First-principles data

| Crystal | Case | Method | Remark | Initial-state Zn 1s core-level binding energy shift relative to the Zn average in the defect-free film [eV] | Initial-state Zn 1s core-level binding energy shift relative to the same atom in the defect-free structure [eV] |
|---|---|---|---|---|---|
| a-InGaZnO₄ (cooling rate 3 K/ps) | Zn atom (bonded to 4 O; 3.04 Å from the defect) at interstitial H (charge -1; as H on metal; nearest metals In at 1.8 Å, Ga at 2.7 Å, Zn at 2.9 Å, Ga at 2.9 Å and In at 2.9 Å) | r²SCAN | not checked against measurements; a learned potential made the glass; usually not the lowest form at this charge; includes a lasting rearrangement of the glass; without the cell's charged background, about 0.2 eV higher per unit of positive charge; with the core hole its sign may differ | -0.31 | -0.21 |